Calculated properties

1. FeSe, atomically thin sheet: DFT (LDA) (remark: doubtful) mean density of states in a window of roughly ±0.4 eV centred on E_F 0.723 states/eV per atom
2. Nb [Im-3m], Li substituting for Nb, 1 in 32: DFT (LDA) (remark: doubtful) mean density of states in a window of roughly ±0.4 eV centred on E_F 1.220 states/eV per atom
3. anti-ThCr2Si2-type La2BiO2, neutral vacancy on the Bi sublattice, calculated in a cell of 25 atoms: LAK mean density of states in a window of roughly ±0.4 eV centred on E_F 0.216 states/eV per atom
4. ordered Zr0.5Ti0.5N [#123], neutral Ti-on-Zr antisite defect, calculated in a cell of 32 atoms: DFT (r2SCAN) mean density of states in a window of roughly ±0.4 eV centred on E_F 0.420 states/eV per atom
5. tetragonal WSi2: RPBE mean density of states in a window of roughly ±0.4 eV centred on E_F 0.115 states/eV per atom
6. Sc2PCl3 [#123], Cl-site S (4-fold site), x_S = 16.7%: DFT-PBEsol (remark: doubtful) mean density of states in a window of roughly ±0.4 eV centred on E_F 0.320 states/eV per atom
7. fcc In, neutral vacancy, calculated in a cell of 27 atoms: DFT-PBE mean density of states in a window of roughly ±0.4 eV centred on E_F 0.517 states/eV per atom
8. TiNi5 [#216], neutral Ni-on-Ti antisite defect, calculated in a cell of 24 atoms: DFT (LDA) mean density of states in a window of roughly ±0.4 eV centred on E_F 1.267 states/eV per atom
9. Zr4Ni7Ge6 [#229]: DFT (r2SCAN) mean density of states in a window of roughly ±0.4 eV centred on E_F 0.757 states/eV per atom
10. Fe2VN3 [#156], vanadium-site Nb, 1 of 4 replaced: DFT (r2SCAN) (remark: doubtful) mean density of states in a window of roughly ±0.4 eV centred on E_F 0.625 states/eV per atom
11. Zr2CS MAX phase [P63/mmc], Cl substituting for S, 12.5% Cl: DFT-PBEsol mean density of states in a window of roughly ±0.4 eV centred on E_F 0.247 states/eV per atom
12. ZrMoS4 [#187], neutral Zr-on-Mo antisite defect, calculated in a cell of 24 atoms: rev-vdW-DF2 (remark: doubtful: the average over energy may be far from the value at the Fermi level itself, and can even change the other way) mean density of states in a window of roughly ±0.4 eV centred on E_F 0.395 states/eV per atom
13. (010) orthorhombic PdGe surface, film 7.1 angstroms in thickness: DFT-PBEsol mean density of states in a window of roughly ±0.4 eV centred on E_F 0.434 states/eV per atom
14. SiAl7 [#123], Si-site Sn, 1 of 8 replaced: DFT (r2SCAN) mean density of states in a window of roughly ±0.4 eV centred on E_F 0.390 states/eV per atom
15. TiTaAlC [#164], Al-site In, 1 of 8 replaced: DFT-PBEsol mean density of states in a window of roughly ±0.4 eV centred on E_F 0.317 states/eV per atom
16. GeSb2Te4 [#166], neutral vacancy on the Sb sublattice, calculated in a cell of 28 atoms: DFT-PBEsol mean density of states in a window of roughly ±0.4 eV centred on E_F 0.509 states/eV per atom
17. Rh [Fm-3m]: DFT-PBEsol mean density of states in a window of roughly ±0.4 eV centred on E_F 1.333 states/eV per atom
18. rock-salt AlAs, neutral As-on-Al antisite defect, calculated in a cell of 54 atoms: DFT (LDA) (remark: doubtful) mean density of states in a window of roughly ±0.4 eV centred on E_F 0.355 states/eV per atom
19. NaTl-type LiCd [Fd-3m], Hg substituting for Cd, 3.12% Hg: DFT-PBE mean density of states in a window of roughly ±0.4 eV centred on E_F 0.309 states/eV per atom
20. Hf5GaSn3 [#193]: DFT (LDA) mean density of states in a window of roughly ±0.4 eV centred on E_F 0.556 states/eV per atom
21. Sc2ZrAs2S2 [Pmmm], Se substituting for S (next to 2 Sc and 2 Zr), 1 in 8: DFT (LDA) mean density of states in a window of roughly ±0.4 eV centred on E_F 0.367 states/eV per atom
22. TaVSe8 [#89]: DFT (LDA) mean density of states in a window of roughly ±0.4 eV centred on E_F 0.310 states/eV per atom
23. Mo2Pt4NiSi5 [#6]: DFT (r2SCAN) mean density of states in a window of roughly ±0.4 eV centred on E_F 0.430 states/eV per atom
24. TlIn [#166], Tl-site Cd, x_Cd = 12.5%: DFT-PBE mean density of states in a window of roughly ±0.4 eV centred on E_F 0.490 states/eV per atom
25. osbornite (TiN): LAK mean density of states in a window of roughly ±0.4 eV centred on E_F 0.397 states/eV per atom
26. HfZrMo2Si2 [#26], neutral interstitial O, calculated in a cell of 24 atoms: rev-vdW-DF2+U mean density of states in a window of roughly ±0.4 eV centred on E_F 0.418 states/eV per atom
27. SnGe3 [P63mc], Ga substituting for Ge (next to 3 Ge and 1 Sn), 16.7% Ga: WC mean density of states in a window of roughly ±0.4 eV centred on E_F 0.285 states/eV per atom
28. Sn6C5Ge [#156]: vdW-DF-cx mean density of states in a window of roughly ±0.4 eV centred on E_F 0.188 states/eV per atom
29. TaWS2Se2 [#156]: rev-vdW-DF2 mean density of states in a window of roughly ±0.4 eV centred on E_F 0.371 states/eV per atom
30. Hf2S2TeSe [#156], neutral vacancy on the S sublattice (site 2 of 4), calculated in a cell of 36 atoms: optB88-vdW (remark: doubtful) mean density of states in a window of roughly ±0.4 eV centred on E_F 0.253 states/eV per atom
31. Zn4ZrP2As2 [P4/mmm]: DFT (LDA) mean density of states in a window of roughly ±0.4 eV centred on E_F 0.181 states/eV per atom, VRH shear modulus G 38.59 GPa, polycrystalline Young's modulus (Hill) 101.5 GPa, C11 153.2 GPa, C12 53.40 GPa, C13 56.42 GPa
32. PtCuAl3 [#164], Al-site Pb (next to 6 Al, 1 Cu and 4 Pt), 1 of 18 replaced: rSCAN mean density of states in a window of roughly ±0.4 eV centred on E_F 0.206 states/eV per atom